| compound | system | functional | median optical excitation energy [eV] |
|---|---|---|---|
| cinnabar-type HgTe | uniaxial strain ∥ [0001]: -3.6% | WC | 2.567 |